{"formula": "titanium disulfide/1L-PdSe2 junction", "xc": "r2SCAN+rVV10", "unrelaxed separation energy per unit area [J m-2]": 0.294, "height of the monolayer above the substrate surface [angstrom]": 3.008, "work function Φ of the contact [eV]": 5.940, "vacuum level shift on adding the 2D layer [eV]": -0.425}
{"formula": "molybdenum disilicide (110)/1L-Bi2Se3 junction", "xc": "r2SCAN+rVV10", "remark": "the sheet didn't stay whole", "unrelaxed separation energy per unit area [J m-2]": 0.978, "height of the monolayer above the substrate surface [angstrom]": 2.568, "work function Φ of the contact [eV]": 4.200, "vacuum level shift on adding the 2D layer [eV]": 0.502}
{"formula": "monolayer HfS2 on WSi2(110)", "xc": "r2SCAN+rVV10", "unrelaxed separation energy per unit area [J m-2]": 0.839, "height of the monolayer above the substrate surface [angstrom]": 2.716, "work function Φ of the contact [eV]": 4.328, "vacuum level shift on adding the 2D layer [eV]": 0.723}
{"formula": "Td-MoTe2/1L-ZrNCl junction", "xc": "r2SCAN+rVV10", "unrelaxed separation energy per unit area [J m-2]": 0.250, "height of the monolayer above the substrate surface [angstrom]": 3.201, "work function Φ of the contact [eV]": 4.773, "vacuum level shift on adding the 2D layer [eV]": 0.032}
{"formula": "Ti2CCl2/1L-α-In2Se3 (octahedral indium down) junction", "xc": "r2SCAN+rVV10", "unrelaxed separation energy per unit area [J m-2]": 0.244, "height of the monolayer above the substrate surface [angstrom]": 3.426, "work function Φ of the contact [eV]": 4.643, "vacuum level shift on adding the 2D layer [eV]": -0.676}
{"formula": "palladium(111)/1L-BiOI junction", "xc": "r2SCAN+rVV10", "unrelaxed separation energy per unit area [J m-2]": 0.888, "height of the monolayer above the substrate surface [angstrom]": 2.468, "work function Φ of the contact [eV]": 5.320, "vacuum level shift on adding the 2D layer [eV]": -0.789}
{"formula": "monolayer PdS2 on RuAl(110)", "xc": "r2SCAN+rVV10", "remark": "the sheet didn't stay whole", "unrelaxed separation energy per unit area [J m-2]": 2.720, "height of the monolayer above the substrate surface [angstrom]": 2.039, "work function Φ of the contact [eV]": 4.827, "vacuum level shift on adding the 2D layer [eV]": 0.564}
{"formula": "rhodium ditelluride/1L-WS2 junction", "xc": "r2SCAN+rVV10", "unrelaxed separation energy per unit area [J m-2]": 0.321, "height of the monolayer above the substrate surface [angstrom]": 3.373, "work function Φ of the contact [eV]": 5.159, "vacuum level shift on adding the 2D layer [eV]": -0.252}